When a complex of a substitutional gold dopant and vanadium at an interstitial site in diamond cubic Si (charge +2, spin 1, about C2v symmetry, nucleus: Au with 4 Si at 2.42 to 2.48 Å and 1 V at 2.75 Å, part of the defect, 2.75 Å from the atom with the most spin) is calculated with PBEsol on HSE06 geometries (remark: transition-metal guests' couplings missed their lab check), the isotropic part of the ¹⁹⁷Au hyperfine tensor is -2.60 MHz and the axial hyperfine constant b of the ¹⁹⁷Au nucleus (where A∥ = a + 2b) is -1.20 MHz. When Au_Si in 4H-SiC (4H polytype, charge -1, spin 1, on the hexagonal site of Si, about Cs symmetry, nucleus: Au with 4 C at 2.13 to 2.14 Å, part of the defect and with the most spin) is calculated with PBEsol on HSE06 geometries (remark: transition-metal guests' couplings missed their lab check; the ground state is unsure; the orbital term is left out, and may be large), the isotropic part of the ¹⁹⁷Au hyperfine tensor is -30.5 MHz and the axial hyperfine constant b of the ¹⁹⁷Au nucleus (where A∥ = a + 2b) is -10.2 MHz.